Computed values

At the r²SCAN level, Sr2Au2Zn3 (C2/m, monoclinic) shows a CIELAB lightness of 83, a CIELAB a* (+ red, − green) of 1, a CIELAB yellow-blue coordinate b* of 0.00 and a C*ab of 1.
According to r²SCAN, Nb6Cr5Fe (Immm, orthorhombic) has a DOS at the Fermi level of 0.73 per eV per atom.